Calculated properties

| crystal | symmetry | system | theory | remark | result |
|---|---|---|---|---|---|
| TiMo3 | Immm | - | r²SCAN+D3(BJ)-ATM | - | density of states within about 0.2 eV of the Fermi energy 0.615 states/eV per atom; mean Fermi speed 5.213 10⁵ m/s; direction-averaged Drude plasma frequency 6.263 eV; direction-averaged ρλ 8.464 10⁻¹⁶ Ω m² |
| CaO2 (calcium dioxide) | I4_1/amd, #141 | - | PBEsol | doubtful | density of states within about 0.2 eV of the Fermi energy 0.283 states/eV per atom |
| Ti3O | R-3c, #167 | in the Zr3O lattice | LDA | - | density of states within about 0.2 eV of the Fermi energy 0.809 states/eV per atom |
| Ni3GaSi2 | P6/mmm | - | PBEsol | - | density of states within about 0.2 eV of the Fermi energy 0.345 states/eV per atom; G_VRH 87.56 GPa; Hill Young's modulus EH 225.1 GPa; C11 294.2 GPa; C12 127.7 GPa; C13 94.06 GPa |
| Pt3Se4Te2 | P3m1 | at 0.5 GPa | rVV10 | - | density of states within about 0.2 eV of the Fermi energy 0.350 states/eV per atom |
| InN (indium mononitride) | P-6m2, #187 | - | LDA | - | density of states within about 0.2 eV of the Fermi energy 0.179 states/eV per atom; mean Fermi speed 3.938 10⁵ m/s |
| VMo3N4 | P-6m2, #187 | +1.2% shear deformation between [0001] and [1-100] | r²SCAN | - | density of states within about 0.2 eV of the Fermi energy 0.348 states/eV per atom; ΔE vs. the undeformed cell 1.049 meV per atom; τ 2.938 GPa |
| MgSn4Se5 | R-3m, #166 | (0001)-plane biaxial strain: -0.5% | HSE06 | - | density of states within about 0.2 eV of the Fermi energy 0.020 states/eV per atom; ΔE vs. the undeformed cell 0.353 meV per atom; mean biaxial stress (tension positive) -0.422 GPa |
| NbPt3 | P6_3/mmc, #194 | in the NbIr3 lattice | SCAN | - | density of states within about 0.2 eV of the Fermi energy 0.595 states/eV per atom |
| Ti4ZnInN2 | P-6m2 | - | BLYP | - | density of states within about 0.2 eV of the Fermi energy 0.501 states/eV per atom |
| ZrAuAg2 | I4/mmm | - | LDA | - | density of states within about 0.2 eV of the Fermi energy 0.598 states/eV per atom; mean Fermi speed 4.190 10⁵ m/s |
| Al2Sn2Se3S | Fmm2 | - | PBEsol | - | density of states within about 0.2 eV of the Fermi energy 0.273 states/eV per atom |
| PtSnS2Te2 | P3m1, #156 | - | optPBE-vdW | - | density of states within about 0.2 eV of the Fermi energy 0.327 states/eV per atom; G_VRH 10.94 GPa; Hill Young's modulus EH 29.02 GPa; C11 76.93 GPa; C12 41.81 GPa; C13 20.15 GPa |
| PtRh3 | Cmmm | - | LDA | - | density of states within about 0.2 eV of the Fermi energy 1.453 states/eV per atom; mean Fermi speed 4.197 10⁵ m/s |
| HfTiCu | I4mm, #107 | +3% strain applied along the [100] axis | PBEsol | - | density of states within about 0.2 eV of the Fermi energy 0.629 states/eV per atom; mean Fermi speed 3.239 10⁵ m/s; ΔE vs. the undeformed cell 6.055 meV per atom; stress along the uniaxial loading direction (positive for tension) 3.979 GPa |
| LaAl3 (lanthanum trialuminide) | Pmmn, #59 | - | vdW-DF2 | - | density of states within about 0.2 eV of the Fermi energy 0.395 states/eV per atom; ΔE relative to P63/mmc 58.99 meV per atom |
| Ti2TaMo3 | Cmm2, #35 | - | HSE06 | - | density of states within about 0.2 eV of the Fermi energy 0.960 states/eV per atom |
| RhAg4 | I4/m, #87 | - | r²SCAN | - | density of states within about 0.2 eV of the Fermi energy 0.413 states/eV per atom |
| BaCo2B2 | I4/mmm, #139 | - | vdW-DF-cx | - | density of states within about 0.2 eV of the Fermi energy 0.371 states/eV per atom |
| SnSe (stannous selenide) | Fmm2, #42 | at a pressure of 4 GPa | rVV10 | - | density of states within about 0.2 eV of the Fermi energy 0.203 states/eV per atom; mean Fermi speed 5.156 10⁵ m/s |
| RuB2 | Pmmn | +1% biaxial strain in the (100) plane, other dimensions held | r²SCAN | - | density of states within about 0.2 eV of the Fermi energy 0.188 states/eV per atom; ΔE vs. the undeformed cell 4.270 meV per atom; mean biaxial stress (tension positive) 7.493 GPa |
| MgNi2In | P4/mmm, #123 | - | TPSS | - | density of states within about 0.2 eV of the Fermi energy 0.593 states/eV per atom; mean Fermi speed 4.934 10⁵ m/s; ΔE relative to Fm-3m 18.03 meV per atom |
| PdRh2Pt | I-4m2, #119 | - | r²SCAN+SOC | - | density of states within about 0.2 eV of the Fermi energy 1.580 states/eV per atom; mean Fermi speed 3.034 10⁵ m/s |
| Ti2W | I4/mmm, #139 | (001)-plane biaxial strain: -1.5% | HISS | - | density of states within about 0.2 eV of the Fermi energy 1.047 states/eV per atom; mean Fermi speed 3.118 10⁵ m/s; ΔE vs. the undeformed cell 4.108 meV per atom; mean biaxial stress (tension positive) -2.182 GPa |